Computed values

r²SCAN on r²SCAN+rVV10 geometries gives an I atom (bonded to In; accepting 2 H bonds from O; one of 3 alike) of intact adsorbed InI3 on hydroxylated α-Al$_2$O$_3$(0001) slab carrying 15.3 bridging OH groups per square nanometer of surface (adsorbate coverage of 0.73 per nm²) a Bader charge on I in the ground state of -0.54 e, a Q$_{Bader}$ of I (final state, incl. core-hole charge) of 0.11 e, a Bader electrons gained by the adsorbate upon core-hole creation (overestimates the charge transfer) of 0.17 and a range (max − min) of I 3d5/2 shifts over like atoms in the initial-state approximation of 0.06 eV.